First-principles data

Q: What does HSE06-D3(BJ)//r2SCAN+rVV10 with a ωB97M-V cluster correction give for the etch step (*O)3Si(OCH3) + HF(g) + HF(g) → (*O)2SiF(OCH3) + *OH + HF(g) (HF breaking the Si-O back bond, with a second HF as the proton's relay) on (101) face of α-cristobalite SiO2 carrying 4.9 OCH3 per nm² (in-plane cell area of 1.63 nm²) (remark: r2SCAN+rVV10 missed its lab check on barriers; a better way to the gas may need less)?
A: The overall activation energy (maximum energy rise from any state to any later state, desorption included) is 1.32 eV.

Task: estimate the RPBE//r2SCAN+rVV10 result for the ligand transfer F* + BBr3 → Br* + BFBr2, which hands Br to a top Hf atom (originally bonded to 5 F and 1 O) on amorphous HfO2 surface with an F coverage of 6.7 nm⁻² (cell area 1.19 nm²) (remark: r2SCAN+rVV10 missed its lab check on barriers; a more strongly bound state lies off this path; no saddle was found; one patch of a glass that a learned potential made; the surface is metastable, as it has a lower form).
Answer: overall energy barrier, desorption included (largest energy rise from any state to any later state) 0.34 eV